Simulation summary

With DFT-PBEsol, we obtain for Ti2SiGe in Pmmm a near-Fermi-level density of states (DOS, window half-width ≈ 0.4 eV) of 0.635 states/eV per atom.